At the r2SCAN+rVV10 level, C24H26Cl14N4Si (C2/m, no. 12) shows an average Bader volume per N atom of 12.5 Å³, an average Bader volume per H atom of 6.1 Å³, an average Bader volume per Si atom of 3.5 Å³, an average Bader volume per C atom of 10.5 Å³ and an average Bader volume per Cl atom of 31.6 Å³.